First-principles data

r2SCAN+rVV10 gives Al2 Co3 Hf1 (P4/mmm, no. 123) a density of electronic states g(E) within roughly 0.2 eV on either side of the Fermi level of 0.481 states/eV per atom.
WC predicts that Co1 Cu2 Ni3 Sn2 (Fmmm, no. 69) (at 3 GPa) has a density of electronic states g(E) within roughly 0.2 eV on either side of the Fermi level of 0.446 states/eV per atom.
DFT-PBEsol gives Ag1 Al1 Cu1 Pt1 (F-43m, no. 216) a density of electronic states g(E) within roughly 0.2 eV on either side of the Fermi level of 0.309 states/eV per atom and an average Fermi velocity of 10.85 10⁵ m/s.
r2SCAN+rVV10+SOC gives S1 Te1 W1 (P-3m1, no. 164) a density of electronic states g(E) within roughly 0.2 eV on either side of the Fermi level of 0.287 states/eV per atom.
MS-PBEl predicts that HfZrSe2Te2 (C2/m) (-0.8% biaxial strain in the (100) plane) has a density of electronic states g(E) within roughly 0.2 eV on either side of the Fermi level of 0.143 states/eV per atom.
vdW-DF-C09 gives BaAg2AlS4 (I222) a density of electronic states g(E) within roughly 0.2 eV on either side of the Fermi level of 0.358 states/eV per atom.
r2SCAN+SOC gives L12 NiAu<sub>3</sub> (Pm-3m, no. 221) (remark: doubtful) a density of electronic states g(E) within roughly 0.2 eV on either side of the Fermi level of 0.615 states/eV per atom.
DFT (LDA) gives SrCa2AgN (P4/mmm) a density of electronic states g(E) within roughly 0.2 eV on either side of the Fermi level of 0.574 states/eV per atom, a free-carrier plasma energy averaged over all directions of 3.238 eV, an intraband plasma frequency ω<sub>p</sub> (E ∥ ab) of 3.242 eV, a bare c-axis plasma frequency ω<sub>p</sub>,c of 3.228 eV, a directionally averaged resistivity–mean free path product of 22.36 10⁻¹⁶ Ω m² and a (ρλ)_ab of 22.53 10⁻¹⁶ Ω m².
HSE12s predicts that Si1 W1 (P2<sub>1</sub>3, no. 198) (on the lattice of CrSi) has a density of electronic states g(E) within roughly 0.2 eV on either side of the Fermi level of 0.353 states/eV per atom.
DFT (LDA) gives Al3 Li1 (Cmmm, no. 65) (on the lattice of ZnAl3) a density of electronic states g(E) within roughly 0.2 eV on either side of the Fermi level of 0.387 states/eV per atom and an average Fermi velocity of 10.75 10⁵ m/s.
DFT (LDA) predicts that O6 Pb1 Ru1 Sc2 (R3, no. 146) (+2% biaxial strain in the (0001) plane, other dimensions held) has a density of electronic states g(E) within roughly 0.2 eV on either side of the Fermi level of 0.502 states/eV per atom, a spin polarization P close to the Fermi level of -94.77 % and a maximum site-projected spin moment of 1.380 μ_B.
DFT-HSE06 gives As1 Sc2 Te1 (R-3m, no. 166) a density of electronic states g(E) within roughly 0.2 eV on either side of the Fermi level of 0.371 states/eV per atom and an average Fermi velocity of 5.821 10⁵ m/s.